Simulation summary

1. the aqueous equilibrium [Pb(HO2)(H2O)4]⁺ ⇌ [Pb(HO2)(OH)(H2O)2] + H2O + H⁺, ligand, in any protonation state: peroxide: ωB97M-V/C-PCM//B3LYP-D4 with no outer waters and a literature proton hydration energy (remark: the same calculation in ωB97M-V/SMD missed its lab check) pK_a at 25 °C 5.3
2. zincblende SiC, substitutional Cd on the Si site (Cd_Si), 1 × 10^20 defects per cm^3, each with charge +1 and 3 unpaired electrons, no phonon scattering by free carriers: HSE06 (partly with r2SCAN force constants) + T-matrix and Boltzmann transport (remark: the same calculation in r2SCAN missed its lab check on dopants that give free carriers; leaves out scattering by the defect's spin or reorientation; from a small supercell, whose images affect the defect strongly) average phonon-defect relaxation rate 1/τ at 2 THz, mass mismatch only 0.75 ns⁻¹, average phonon-defect relaxation rate 1/τ at 3 THz, mass mismatch only 5.8 ns⁻¹, average phonon-defect relaxation rate 1/τ at 4 THz, mass mismatch only 39 ns⁻¹, average phonon-defect relaxation rate 1/τ at 6 THz, mass mismatch only 340 ns⁻¹, average phonon-defect relaxation rate 1/τ at 8 THz, mass mismatch only 85 ns⁻¹, average phonon-defect relaxation rate 1/τ at 12 THz, mass mismatch only 59 ns⁻¹
3. perovskite SrTiO3 with 1 Y for Ti and 1 F for O in 4 formula units, lowest arrangement found, stress-free, space group P1, pseudocubic axes a ≤ b ≤ c: r2SCAN+rVV10 (remark: not checked against measurements; omits the quantum motion that keeps real SrTiO3 non-polar; includes local shifts around the defects) mean polar displacement Δ_Ti along a 0.006 Å, b component of the average Ti polar displacement 0.017 Å, average c-axis polar displacement of titanium atoms 0.110 Å
4. ferroelectric Pca2_1 Hf0.5Zr0.5O2(001) film sandwiched between Ti-terminated TiN(111) electrodes under short-circuit conditions, 8 cation planes thick, ordered alloy, rock-salt TiN strained to fit the film, abrupt single-domain model, polarization counted from cubic fluorite, with 1/2 F added for each outermost cation at its top interface, at the top electrode: RPBE on r2SCAN+rVV10 geometries (remark: the same calculation in r2SCAN+rVV10 missed its lab check; sensitive to spin; includes any change in the interface's bonding) n-type SBH difference between polarization states (away from minus toward the electrode) -0.17 eV
5. neutral Ag atom interacting with a neutral Cd atom in vacuum, lowest electronic state found, positive when Cd carries the partial positive charge: scalar-relativistic r2SCAN dipole moment at R = 2.4 Å 0.54 D, dipole moment at R = 2.6 Å 0.61 D
6. [TiOF3(OH)]²⁻ + HF ⇌ [TiOF4]²⁻ + H2O in water: PBE0-D3(BJ)/SMD//B3LYP-D4 with 12 explicit outer waters (remark: not checked against measurements, and ωB97M-V/SMD's mean absolute error on binding constants is 1.8 log units) base-10 logarithm of the equilibrium constant at 25 °C 5.5
7. amorphous In-Ga-Zn oxide (In:Ga:Zn = 4:1:1), O atom (bonded to 2 In, 1 Ga and 1 Zn; 2.80 Å from the defect) at an O vacancy (charge +2; the missing O was bonded to 3 In and 1 Zn; nearest metals Zn at 2.1 Å, In at 2.4 Å, In at 2.7 Å, In at 2.8 Å and Ga at 3.2 Å): HSE06 on r2SCAN geometries (remark: such values missed their lab check; a learned potential made the glass; includes a lasting rearrangement of the glass; the sign means little, as η is near 1) nuclear quadrupole coupling constant C_Q of ¹⁷O 2.15 MHz
8. neutral Ar atom interacting with a neutral Ge atom in vacuum, lowest electronic state found, positive when Ge carries the partial positive charge: scalar-relativistic r2SCAN dipole moment at R = 1.1 Å -4.41 D, dipole moment at R = 1.2 Å -4.61 D, dipole moment at R = 1.3 Å -4.70 D, dipole moment at R = 1.4 Å -4.69 D, dipole moment at R = 1.5 Å -4.57 D, dipole moment at R = 1.6 Å -4.38 D
9. tetragonal (P42/nmc) Hf0.5Zr0.5O2 with La on 12.5% of the cation sites, Si on 6.25% of the cation sites and compensating vacancies on 3.12% of the O sites, stress-free, one quasi-random Hf13Zr13La4Si2O62 cell: PBEsol (remark: the same calculation in r2SCAN+rVV10 missed its lab check; the tetragonal cell is distorted, and is tetragonal only on average) energy difference from the polar Pca2_1 phase, E − E(Pca2_1) -51.1 meV per formula unit
10. gaseous V(NH2), name: amidovanadium: binary-encounter-Bethe (BEB) theory on Hartree-Fock orbitals with an ωB97M-V threshold (remark: not checked against measurements; Hartree-Fock's electronic state may differ from DFT's) Maxwellian electron-impact ionization rate coefficient at Te = 2 eV 1.2e-15 m³/s, Maxwellian electron-impact ionization rate coefficient at Te = 3 eV 5.2e-15 m³/s, Maxwellian electron-impact ionization rate coefficient at Te = 5 eV 2e-14 m³/s, Maxwellian electron-impact ionization rate coefficient at Te = 10 eV 6.9e-14 m³/s
11. TaNCl2* dissociation into TaCl2* and N* on the N-terminated ε-TaN(10-11) surface: rev-vdW-DF2 (remark: this method puts whole depositions too far uphill) reaction energy with each species adsorbed separately 1.11 eV
12. gaseous AlCl(NCO)⁻, singlet, anion of: chloro(isocyanato)aluminium: ωB97X-D3(BJ) ZPE 0.381 eV, minimum harmonic frequency ω_min 45 1/cm, max. harmonic vib. freq. 2316 1/cm
13. an isolated pair of neutral Y and Sn atoms, lowest electronic state found, positive if the Sn end is positive: scalar-relativistic r2SCAN dipole moment at R = 2.2 Å -4.12 D, dipole moment at R = 2.4 Å -3.29 D, dipole moment at R = 2.6 Å -3.79 D
14. acid-promoted hydrolysis of the Si–C linkage in Si(OH)3–CH2SiH3 (model compound for SiC or SiCO) with aqueous H3O⁺, reactants plus 3 explicit H2O, etchant conc. 1 M, dissociative mechanism: PBE0-D3(BJ)/SMD//B3LYP-D4 (remark: this method missed its lab check; probably too high, as the hydronium must stay beside the bond) ΔG of the product complex vs. separated reactants (25 °C) -34.5 kJ/mol
15. amorphous InGaZnO4 (a-InGaZnO4), O atom (bonded to 2 In and 1 Ga; 3.51 Å from the defect) at an O vacancy (charge +2; the missing O was bonded to 3 In and 1 Zn; nearest metals In at 2.2 Å, Zn at 2.3 Å, In at 2.4 Å, In at 2.6 Å and Ga at 3.1 Å): LAK on r2SCAN geometries (remark: such values missed their lab check; a learned potential made the glass) nuclear quadrupole coupling constant C_Q of ¹⁷O 3.70 MHz
16. polar orthorhombic (Pca21) ZrO2 with Gd on 3.12% of the cation sites and Ta on 3.12% of the cation sites, stress-free, one quasi-random Zr30GdTaO64 cell, uniform polarization reversal through the tetragonal structure: r2SCAN+rVV10 (remark: 4f levels left out) transition-state cell volume normalized per cation site 34.12 Å^3, calculated E_gap (at the transition state) 4.36 eV